Computed values

At the rev-vdW-DF2 level, the reaction CH3CCHCC* → CH3CCH* + C2* on Mo(321) (remark: not checked against measurements) shows a ΔE of reaction with adsorbates at infinite separation of -0.62 eV.
According to r2SCAN + spin-orbit coupling, Ag3O (P-31m) (r2SCAN structure) (remark: it has a gap, or nearly one, in some functional, so may be no metal) has a ballistic-limit conductance per cross-sectional area, current crossing the (0001) plane of 0.134 ×10¹⁵ S/m², a ballistic-limit conductance per cross-sectional area, current crossing the (10-10) plane of 0.112 ×10¹⁵ S/m², a ballistic-limit conductance per cross-sectional area, current crossing the (11-20) plane of 0.112 ×10¹⁵ S/m² and a ballistic-limit conductance per cross-sectional area, current crossing the (10-11) plane of 0.123 ×10¹⁵ S/m².
At the a collision-limit estimate on ωB97M(2)//PBE0-D3(BJ) with Lindemann falloff level, the gas-phase reaction Ti(N(CH3)2)2Cl2 → Ti(N(CH3)2)2Cl + Cl (remark: not checked against measurements) shows an upper bound on the rate constant as log10(k/s⁻¹), 300 °C, 100 Pa N2 of -23.9.
At the HSE06 on r2SCAN geometries level, an O atom (neighbours Ga at 1.91 Å (which has 4 O), Zn at 2.00 Å (4 O), In at 2.16 Å (4 O), Zn at 2.22 Å (4 O); 3.09 Å from the defect) at an O vacancy holding one H (charge 0; as H on metal; the missing O was bonded to 2 In and 1 Ga; nearest metals In at 1.7 Å, In at 2.0 Å, Ga at 2.2 Å, Zn at 3.4 Å and Zn at 3.5 Å) in amorphous oxide with a metal composition of In:Ga:Zn = 1:3:2 (remark: not checked against measurements; a learned potential made the glass; this form is never the stable one in HSE06) shows a ¹⁷O isotropic hfcc of -45.1 MHz, a ¹⁷O hyperfine tensor eigenvalue closest to zero of -38.7 MHz, an intermediate-magnitude ¹⁷O A-tensor principal component of -39.0 MHz and a largest-magnitude principal component of the oxygen-17 hyperfine interaction of -57.6 MHz.
At the r2SCAN+rVV10 level, polar orthorhombic (Pca21) Hf0.5Zr0.5O2 with S on 3.12% of the anion sites (stress-free, one quasi-random Hf16Zr16O62S2 cell, single domain, axis 1 the long one and 3 along the polarization as counted from fluorite) (remark: not checked against measurements) shows a piezoelectric coefficient d33 of -3.0 pm/V, a piezoelectric coefficient d31 of -1.6 pm/V, a piezoelectric coefficient d32 of -2.9 pm/V, a piezoelectric coefficient d15 of -2.2 pm/V, a piezoelectric coefficient d24 of 8.8 pm/V and a d33,f (clamped film, along c) of -4.50 pm/V.
According to r2SCAN+rVV10, the band of the skeletal bend at Hf bonded to seven O (mixed with the Mo-C stretch of C bonded to Mo and O; one mode per cell) at the reacting site after the step Mo(CO)6 → Mo(CO)5* + CO on OH-covered monoclinic HfO2(-111) (2.3 terminal OH nm⁻², 2.3 bridging OH nm⁻²) (cell area 1.3 nm²) (remark: such values missed their lab check in r2SCAN+rVV10; the product may have lower forms) has a harmonic vibrational frequency of 463 cm-1 and a harmonic wavenumber with deuterium substituted for hydrogen of 463 cm-1.
According to r²SCAN, a Ga atom (bonded to 4 O; 3.15 Å from the defect) at an O vacancy holding one H (charge -1; as H on metal; the missing O was bonded to 3 In; nearest metals In at 2.0 Å, In at 2.2 Å, In at 2.3 Å, Ga at 3.2 Å and Zn at 3.6 Å) in amorphous InGaZnO4 with a low mass density of 4.75 g cm⁻³ (remark: such values missed their lab check; a learned potential made the glass; it may ionize in a larger cell; metals trap two of the electrons, and in HSE06 such forms are almost never as stable as charge +1) has a ⁷¹Ga quadrupole coupling C_Q (eQV_zz/h) of -14.9 MHz and an electric field gradient asymmetry parameter of 0.83.
At the HISS + transition-state theory with r2SCAN prefactors level, an O vacancy in amorphous In-Ga-Zn oxide (In:Ga:Zn = 2:3:1) (mean over sites) (remark: a learned potential made the glass; not checked against measurements; in r2SCAN it would probably ionise first at most sites; a larger cell would probably lower r2SCAN's barrier at most sites) shows a log10 vacancy hopping rate [s⁻¹], lowest-E_a jump, charge 0, 100 °C of -15.8, a log10 vacancy hopping rate [s⁻¹], lowest-E_a jump, charge 0, 250 °C of -7.3 and a log10 vacancy hopping rate [s⁻¹], lowest-E_a jump, charge 0, 400 °C of -2.6.